r2SCAN meta-GGA gives WMoC₂ in Imm2, No. 44 a R(450 nm) of 49 %, a R(550 nm) of 47 %, a R(633 nm) of 50 % and a R(650 nm) of 50 %. r2SCAN meta-GGA predicts that TaFeIrZn in F4̄3m, No. 216 has a R(450 nm) of 45 %, a R(550 nm) of 46 %, a R(633 nm) of 46 % and a R(650 nm) of 46 %. r2SCAN meta-GGA gives HfTiPd₄Zn₂ in P4/mmm, No. 123 a R(450 nm) of 40 %, a R(550 nm) of 43 %, a R(633 nm) of 49 % and a R(650 nm) of 50 %. r2SCAN meta-GGA predicts that Sr₄AlSi₃ in Pmm2, No. 25 has a R(450 nm) of 40 %, a R(550 nm) of 42 %, a R(633 nm) of 38 % and a R(650 nm) of 37 %. r²SCAN+U gives SrCaTiNbO₆ in F4̄3m, No. 216 a R(450 nm) of 8 %, a R(550 nm) of 5 %, a R(633 nm) of 1 % and a R(650 nm) of 0.0 %. r2SCAN meta-GGA predicts that LaBiScO₂ in Cmcm, No. 63 has a R(450 nm) of 27 %, a R(550 nm) of 19 %, a R(633 nm) of 24 % and a R(650 nm) of 28 %. r2SCAN meta-GGA gives ZrNiGa in P6̄2m, No. 189 a R(450 nm) of 53 %, a R(550 nm) of 55 %, a R(633 nm) of 57 % and a R(650 nm) of 57 %. r2SCAN meta-GGA predicts that Pd2PtAl3 in P4/mmm has a R(450 nm) of 35 %, a R(550 nm) of 30 %, a R(633 nm) of 80 % and a R(650 nm) of 84 %. r2SCAN meta-GGA gives FeCo₂Ga₄ in I4/mmm, No. 139 a R(450 nm) of 47 %, a R(550 nm) of 47 %, a R(633 nm) of 52 % and a R(650 nm) of 54 %. r2SCAN meta-GGA predicts that NbFe₃B₂ in Cmmm, No. 65 has a R(450 nm) of 49 %, a R(550 nm) of 55 %, a R(633 nm) of 55 % and a R(650 nm) of 55 %. r2SCAN meta-GGA predicts that Y₄PS₃ in Pm3̄m, No. 221 has a R(450 nm) of 10 %, a R(550 nm) of 30 %, a R(633 nm) of 74 % and a R(650 nm) of 77 %. r2SCAN meta-GGA gives Hf₂Au₈Al in Immm, No. 71 a R(450 nm) of 53 %, a R(550 nm) of 57 %, a R(633 nm) of 55 % and a R(650 nm) of 56 %.